Calculated properties

thermal atomic layer deposition of MoSi$_2$ from MoI$_4$ followed by Si$_2$H$_6$ on the Mo/Si-terminated (110) surface of tetragonal MoSi$_2$, doses: 10 Pa for 2 s then 100 Pa for 10 s, with 5 s purges | a mean-field microkinetic model on optB88-vdW//rev-vdW-DF2 (worse than guessing on published processes) (remark: this model missed its lab check; growth from the precursor alone may be false; some by-products' volatility is assumed; self-limited growth) | net Mo growth per cycle (300 °C) 0.24 atoms/nm² | net Si growth per cycle (300 °C) 0.47 atoms/nm² | net Mo growth per cycle (400 °C) 6.1 atoms/nm² | net Si growth per cycle (400 °C) 12 atoms/nm²